Computed values

We ran HSE06 on the point defect Na_Cd in cubic CdMg3Te4 [P-43m, cubic] (chemically ordered alloy) and found that its nearest-neighbor Na-Te distance (charge state +1) is 2.84 angstrom, its sodium displacement from the lattice site in the +1 charge state is 0.76 angstrom, its nearest-neighbor Na-Te distance (charge state 0) is 2.94 angstrom and its sodium displacement from the lattice site in the 0 charge state is 0.01 angstrom.